Computed values

MgZr4InC2 (space group P-6m2)
functional: HSE06
lowest optical phonon frequency at Γ (imaginary shown as negative): 47.34 cm-1